Calculated properties

amorphous indium tungsten oxide (In:W = 5:1 in atomic ratio) with interstitial hydrogen, site-averaged value by HSE06 (relaxed in HSE06) (remark: a learned potential made the glass; probably too shallow; leaves out levels buried in the valence band, so may be too shallow) → position of the filled H Kohn–Sham state relative to the CBM at charge -1 -2.53 eV